Calculated properties

Formula	Space group	System	Method	Remark	Result
*HCOOH → *CHOH + *O over W(110)	-	-	harmonic transition-state theory on r2SCAN+rVV10//rev-vdW-DF2	the same calculation in rev-vdW-DF2 missed its lab check on barriers	log₁₀ of the forward rate constant k$_{f}$ (s⁻¹) at 200 °C 9.8; log₁₀ of the forward rate constant k$_{f}$ (s⁻¹) at 300 °C 10.4; log₁₀ of the forward rate constant k$_{f}$ (s⁻¹) at 400 °C 10.8; log10 of the backward rate constant in site⁻¹ s⁻¹ at 300 °C and unit coverages -2.8; log10 of the reactive sticking coefficient at 300 °C 0.0
elementary step OSiO* + * → SiO* + O* on tetragonal MoSi$_{2}$(112) with Si termination	-	-	r2SCAN+rVV10//rev-vdW-DF2	the same calculation in rev-vdW-DF2 missed its lab check; the surface itself rearranges	forward activation barrier from the adsorbed reactant 1.30 eV
Ni (nickel)	Fm$\bar{3}$m	vacancy-trapped helium, ferromagnetic phase	RPBE	not checked against measurements	log10 of the vacancy concentration per host atom required to trap 50% of the He at 100 °C -36.4; log10 of the vacancy concentration per host atom required to trap 50% of the He at 400 °C -20.0; log10 of the vacancy concentration per host atom required to trap 50% of the He at 800 °C -12.4
H/Ru(0001) (1 ML, fcc hollow)	-	N atom (in C5H9N2, which has no bond to the surface; bonded to 3 C; one of 2 alike) of reacted 1,3-dimethylimidazol-2-ylidene (turned into C5H9N2 (with H from the slab, with no bond to the surface)), adsorption density 0.99 nm⁻²	PBEsol ΔSCF on r2SCAN+rVV10 geometries	its lab check passed, but had no case like this; other products may be lower; a charge-transfer final state, so the main line may lie higher	Fermi-referenced N 1s XPS binding energy calibrated to a single measured peak 401.87 eV